Task: estimate the r2SCAN+rVV10 result for BeSn2F6 (No. 5).
Answer: magnetic moment 0.00 μB per atom

Task: estimate the r2SCAN+rVV10 result for CsRbPt (No. 194).
Answer: magnetic moment 0.00 μB per atom

Q: What does r2SCAN+D4 give for CuGeSe2Br (No. 11)?
A: The magnetic moment is 0.00 μB per atom.

Task: estimate the PBEsol result for SrAl2H2 (No. 164).
Answer: magnetic moment 0.00 μB per atom

Task: estimate the r2SCAN+D4 result for YTeBr (No. 11).
Answer: magnetic moment 0.00 μB per atom

Task: estimate the r²SCAN result for Li2AgB (No. 164).
Answer: magnetic moment 0.00 μB per atom

Task: estimate the r²SCAN result for CaHF (P4/nmm).
Answer: magnetic moment 0.00 μB per atom

Task: estimate the r2SCAN+rVV10 result for KBBr4 (I41/a).
Answer: magnetic moment 0.00 μB per atom

Q: What does r²SCAN give for Li2Ge4O9 (Pca21)?
A: The magnetic moment is 0.00 μB per atom.

Task: estimate the r2SCAN+rVV10 result for Na2Te5 (No. 2).
Answer: magnetic moment 0.00 μB per atom

Q: What does optB86b-vdW give for Ba2BrF2 (P4mm)?
A: The magnetic moment is 0.19 μB per atom.

Task: estimate the r2SCAN+rVV10 result for potassium calcium bromide (No. 63).
Answer: magnetic moment 0.00 μB per atom